Calculated properties

compound  case  functional  remark  result
gas-phase reaction W(NtBu)2(OEt)2 → W(NtBu)2(OEt) + OEt  -  a collision-limit estimate on PBE0-D3(BJ)  not checked against measurements  log10 of the upper limit to the high-pressure-limit rate constant (s⁻¹) at 200 °C -23.5; log10 of the upper limit to the high-pressure-limit rate constant (s⁻¹) at 300 °C -15.6; log10 of the upper limit to the high-pressure-limit rate constant (s⁻¹) at 400 °C -10.0
gas-phase reaction [GaFCl2]2 → 2 GaFCl2  -  a collision-limit estimate on ωB97M-V//PBE0-D3(BJ)  not checked against measurements  log10 of the upper limit to the high-pressure-limit rate constant (s⁻¹) at 200 °C 2.0; log10 of the upper limit to the high-pressure-limit rate constant (s⁻¹) at 300 °C 5.1; log10 of the upper limit to the high-pressure-limit rate constant (s⁻¹) at 400 °C 7.2
the gas-phase reaction Ga(acac) → Ga + acac  acac: acetylacetonato  a collision-limit estimate on ωB97M(2)//PBE0-D3(BJ)  not checked against measurements  log10 of the upper limit to the high-pressure-limit rate constant (s⁻¹) at 200 °C -29.3; log10 of the upper limit to the high-pressure-limit rate constant (s⁻¹) at 300 °C -21.2; log10 of the upper limit to the high-pressure-limit rate constant (s⁻¹) at 400 °C -15.5
gas-phase reaction GaH2(tBu) → GaH2 + tBu  -  a collision-limit estimate on ωB97M-V//PBE0-D3(BJ)  not checked against measurements  log10 of the upper limit to the high-pressure-limit rate constant (s⁻¹) at 200 °C -10.9; log10 of the upper limit to the high-pressure-limit rate constant (s⁻¹) at 300 °C -5.9; log10 of the upper limit to the high-pressure-limit rate constant (s⁻¹) at 400 °C -2.4
gas-phase reaction SnCl4(NH2Me) → SnCl4 + MeNH2  -  a collision-limit estimate on ωB97M(2)//PBE0-D3(BJ)  not checked against measurements  log10 of the upper limit to the high-pressure-limit rate constant (s⁻¹) at 200 °C 9.2; log10 of the upper limit to the high-pressure-limit rate constant (s⁻¹) at 300 °C 10.7; log10 of the upper limit to the high-pressure-limit rate constant (s⁻¹) at 400 °C 11.7
gas-phase reaction ZnMe(OAc) → ZnMe + OAc  -  a collision-limit estimate on ωB97M-V//PBE0-D3(BJ)  not checked against measurements  log10 of the upper limit to the high-pressure-limit rate constant (s⁻¹) at 200 °C -31.4; log10 of the upper limit to the high-pressure-limit rate constant (s⁻¹) at 300 °C -22.8; log10 of the upper limit to the high-pressure-limit rate constant (s⁻¹) at 400 °C -16.7
the gas-phase reaction AsCl2(NHtBu) → AsCl2 + NHtBu  -  a collision-limit estimate on ωB97M(2)//PBE0-D3(BJ)  not checked against measurements  log10 of the upper limit to the high-pressure-limit rate constant (s⁻¹) at 200 °C -11.5; log10 of the upper limit to the high-pressure-limit rate constant (s⁻¹) at 300 °C -6.0; log10 of the upper limit to the high-pressure-limit rate constant (s⁻¹) at 400 °C -2.1
gas-phase reaction GeCpMe3 → GeMe3 + Cp  -  a collision-limit estimate on CCSD(T)//PBE0-D3(BJ)  not checked against measurements  log10 of the upper limit to the high-pressure-limit rate constant (s⁻¹) at 200 °C -11.4; log10 of the upper limit to the high-pressure-limit rate constant (s⁻¹) at 300 °C -6.0; log10 of the upper limit to the high-pressure-limit rate constant (s⁻¹) at 400 °C -2.2
gas-phase reaction Nb(NtBu)(OH)3 → Nb(NtBu)(OH)2 + OH  -  a collision-limit estimate on PBE0-D3(BJ)  not checked against measurements  log10 of the upper limit to the high-pressure-limit rate constant (s⁻¹) at 200 °C -33.9; log10 of the upper limit to the high-pressure-limit rate constant (s⁻¹) at 300 °C -24.7; log10 of the upper limit to the high-pressure-limit rate constant (s⁻¹) at 400 °C -18.2
gas-phase reaction Zn(NMe2) → Zn + NMe2  -  a collision-limit estimate on PBE0-D3(BJ)  not checked against measurements  log10 of the upper limit to the high-pressure-limit rate constant (s⁻¹) at 200 °C 11.1; log10 of the upper limit to the high-pressure-limit rate constant (s⁻¹) at 300 °C 11.8; log10 of the upper limit to the high-pressure-limit rate constant (s⁻¹) at 400 °C 12.3
the gas-phase reaction Cr(PF3)4 → Cr(PF3)3 + PF3  -  a collision-limit estimate on ωB97M-V//PBE0-D3(BJ)  not checked against measurements; unsure, as CCSD(T) disagrees; a ground state's spin is unsure  log10 of the upper limit to the high-pressure-limit rate constant (s⁻¹) at 200 °C 8.2; log10 of the upper limit to the high-pressure-limit rate constant (s⁻¹) at 300 °C 10.6; log10 of the upper limit to the high-pressure-limit rate constant (s⁻¹) at 400 °C 12.2
gas-phase reaction W(NtBu)2(OiPr)2 → W(NtBu)2(OiPr) + OiPr  -  a collision-limit estimate on ωB97M-V//PBE0-D3(BJ)  not checked against measurements  log10 of the upper limit to the high-pressure-limit rate constant (s⁻¹) at 200 °C -25.5; log10 of the upper limit to the high-pressure-limit rate constant (s⁻¹) at 300 °C -17.3; log10 of the upper limit to the high-pressure-limit rate constant (s⁻¹) at 400 °C -11.5
the gas-phase reaction YI3 → YI2 + I  -  a collision-limit estimate on PBE0-D3(BJ)  not checked against measurements  log10 of the upper limit to the high-pressure-limit rate constant (s⁻¹) at 200 °C -23.8; log10 of the upper limit to the high-pressure-limit rate constant (s⁻¹) at 300 °C -16.7; log10 of the upper limit to the high-pressure-limit rate constant (s⁻¹) at 400 °C -11.7
gas-phase reaction TiCp(NMe2)3 → TiCp(NMe2)2 + NMe2  -  a collision-limit estimate on CCSD(T)//PBE0-D3(BJ)  not checked against measurements  log10 of the upper limit to the high-pressure-limit rate constant (s⁻¹) at 200 °C -12.4; log10 of the upper limit to the high-pressure-limit rate constant (s⁻¹) at 300 °C -6.8; log10 of the upper limit to the high-pressure-limit rate constant (s⁻¹) at 400 °C -2.8
gas-phase reaction Ti(NHtBu)(OMe)3 → Ti(OMe)3 + NHtBu  -  a collision-limit estimate on CCSD(T)//PBE0-D3(BJ)  not checked against measurements  log10 of the upper limit to the high-pressure-limit rate constant (s⁻¹) at 200 °C -14.8; log10 of the upper limit to the high-pressure-limit rate constant (s⁻¹) at 300 °C -8.4; log10 of the upper limit to the high-pressure-limit rate constant (s⁻¹) at 400 °C -3.9
the gas-phase reaction Pb(OiPr)2 → Pb(OiPr) + OiPr  -  a collision-limit estimate on ωB97M-V//PBE0-D3(BJ)  not checked against measurements  log10 of the upper limit to the high-pressure-limit rate constant (s⁻¹) at 200 °C -10.9; log10 of the upper limit to the high-pressure-limit rate constant (s⁻¹) at 300 °C -5.6; log10 of the upper limit to the high-pressure-limit rate constant (s⁻¹) at 400 °C -1.8
gas-phase reaction SnCl3(NiPr2) → SnCl3 + NiPr2  -  a collision-limit estimate on CCSD(T)//PBE0-D3(BJ)  not checked against measurements  log10 of the upper limit to the high-pressure-limit rate constant (s⁻¹) at 200 °C -8.3; log10 of the upper limit to the high-pressure-limit rate constant (s⁻¹) at 300 °C -3.4; log10 of the upper limit to the high-pressure-limit rate constant (s⁻¹) at 400 °C 0.1
gas-phase reaction Mo(C4H6)(CO)4 → Mo(C4H6)(CO)3 + CO  C4H6: butadiene  a collision-limit estimate on r2SCAN-D4//PBE0-D3(BJ)  not checked against measurements  log10 of the upper limit to the high-pressure-limit rate constant (s⁻¹) at 200 °C 2.6; log10 of the upper limit to the high-pressure-limit rate constant (s⁻¹) at 300 °C 5.3; log10 of the upper limit to the high-pressure-limit rate constant (s⁻¹) at 400 °C 7.2
the gas-phase reaction ZnF(OH) → Zn(OH) + F  -  a collision-limit estimate on PBE0-D3(BJ)  not checked against measurements  log10 of the upper limit to the high-pressure-limit rate constant (s⁻¹) at 200 °C -37.7; log10 of the upper limit to the high-pressure-limit rate constant (s⁻¹) at 300 °C -28.2; log10 of the upper limit to the high-pressure-limit rate constant (s⁻¹) at 400 °C -21.5
gas-phase reaction TeMe(SMe) → TeMe + SMe  -  a collision-limit estimate on PBE0-D3(BJ)  not checked against measurements; spin-orbit coupling is treated only roughly  log10 of the upper limit to the high-pressure-limit rate constant (s⁻¹) at 200 °C -5.8; log10 of the upper limit to the high-pressure-limit rate constant (s⁻¹) at 300 °C -1.7; log10 of the upper limit to the high-pressure-limit rate constant (s⁻¹) at 400 °C 1.1
gas-phase reaction TiF4(NMe3) → TiF4 + NMe3  -  a collision-limit estimate on ωB97M(2)//PBE0-D3(BJ)  not checked against measurements  log10 of the upper limit to the high-pressure-limit rate constant (s⁻¹) at 200 °C 7.8; log10 of the upper limit to the high-pressure-limit rate constant (s⁻¹) at 300 °C 9.6; log10 of the upper limit to the high-pressure-limit rate constant (s⁻¹) at 400 °C 10.9
gas-phase reaction Bi(OH) → Bi + OH  -  a collision-limit estimate on r2SCAN-D4//PBE0-D3(BJ)  not checked against measurements  log10 of the upper limit to the high-pressure-limit rate constant (s⁻¹) at 200 °C -13.8; log10 of the upper limit to the high-pressure-limit rate constant (s⁻¹) at 300 °C -8.7; log10 of the upper limit to the high-pressure-limit rate constant (s⁻¹) at 400 °C -5.2
gas-phase reaction ZnCl(dmp) → ZnCl + dmp  dmp: 3-dimethylaminopropyl  a collision-limit estimate on PBE0-D3(BJ)  not checked against measurements  log10 of the upper limit to the high-pressure-limit rate constant (s⁻¹) at 200 °C -17.1; log10 of the upper limit to the high-pressure-limit rate constant (s⁻¹) at 300 °C -10.7; log10 of the upper limit to the high-pressure-limit rate constant (s⁻¹) at 400 °C -6.2
gas-phase reaction [TaCl5]2 → 2 TaCl5  -  a collision-limit estimate on ωB97M-V//PBE0-D3(BJ)  not checked against measurements; at the collision or kT/h limit  log10 of the upper limit to the high-pressure-limit rate constant (s⁻¹) at 300 °C 13.1